DFT results

Within HSE12, a neutral O interstitial in Pt<sub>3</sub>Ni<sub>5</sub> [Cmmm, no. 65] (32-atom cell) is found to have a max. atomic spin moment m<sub>s</sub> of 1.428 μB.
A neutral In vacancy in Mg2InVO6 [R3] (40-atom cell, from the pure elements) was studied in r2SCAN meta-GGA, where its formation enthalpy equals 7.26 eV.
Vanadium at the Hg position (site 2 of 4) in Hg<sub>8</sub>STe<sub>7</sub> [Fmm2, no. 42] (1 in 16) was studied in HSE06 hybrid DFT (remark: doubtful: the moment doesn't fit the electron count, so bands are partly filled on this k-mesh), where its total magnetization of the cell equals 2 μB and its max. atomic spin moment m<sub>s</sub> equals 2.226 μB.
Within MACE-MPA-0 (machine-learned potential), the (0001) surface of VCo2Ni [R-3m] (6.0 Å film) is found to have a surface energy γ of 2.50 J/m^2.
Within r2SCAN meta-GGA, Mn at the Cr position in CrTi<sub>3</sub>TaC<sub>5</sub> [R3m, no. 160] (1 in 4) is found to have a max. atomic spin moment m<sub>s</sub> of 2.658 μB.
A (001)-oriented surface of FeNi<sub>2</sub> [I4<sub>1</sub>/amd, no. 141] (10.5 Å film) was studied in r2SCAN meta-GGA, where its D(E) averaged from about 0.2 eV below to about 0.2 eV above E<sub>F</sub> equals 0.747 states/eV per atom and its max. atomic spin moment m<sub>s</sub> equals 3.278 μB.
Within r2SCAN+D3(BJ), Ni5AsTe2 [I4/mmm] is found to have an E<sub>f</sub> of -0.20 eV atom⁻¹.
Within HSE06 hybrid DFT, Mg at the Sc position in ScHf<sub>2</sub>Pt<sub>2</sub> [P4/mbm, no. 127] (1 in 6) is found to have an energy of substitution of -0.03 eV.